r2SCAN run on tetragonal Ga5Cu2Ti (I4/mmm, No. 139) finished: density = 7.574 g/cm³, mean distance to the nearest neighbour = 2.618 Å, lattice constant a = 3.834 Å, lattice constant c = 15.62 Å, mean distance from the Cu site to its 12 nearest neighbours = 2.652 Å
PBEsol run on orthorhombic SnCoCuS4 (Imma, No. 74) finished: shear modulus (Hill average) = 48.47 GPa, Young's modulus (Hill average) = 124.9 GPa, Poisson's ratio (Hill average) = 0.289, longitudinal speed of sound in a polycrystal = 5.684 km/s, transverse speed of sound in a polycrystal = 3.097 km/s
r2SCAN run on trigonal IrMo2O6 (P-3m1, No. 164) (remark: not the ground state) finished: density = 8.918 g/cm³, mean distance to the nearest neighbour = 2.100 Å, lattice constant a = 3.515 Å, lattice constant c = 8.354 Å, mean distance from the Mo site to its 8 nearest neighbours = 2.142 Å
PBEsol+SOC run on orthorhombic CrBrI2 (Ama2, No. 40) (remark: not the ground state) finished: magnetic moment = 0.75 μB/atom